Simulation summary

According to r²SCAN, an O vacancy with added 2 H near the interface of SiO2 on Si0.75Ge0.25(110) strained to Si (0.3 Å into the a-SiO2 from interface 1) (remark: one site in one model; not checked against measurements) has a binding energy (positive if bound) relative to 2 separate atoms of interstitial H 5.2 Å into the amorphous SiO2 (Fermi level at the VBM of Si0.75Ge0.25) of 2.94 eV, a binding energy (positive if bound) relative to 2 separate atoms of interstitial H 5.2 Å into the amorphous SiO2 (Fermi level at mid-gap of Si0.75Ge0.25) of 3.49 eV and a binding energy (positive if bound) relative to 2 separate atoms of interstitial H 5.2 Å into the amorphous SiO2 (Fermi level at the CBM of Si0.75Ge0.25) of 4.04 eV.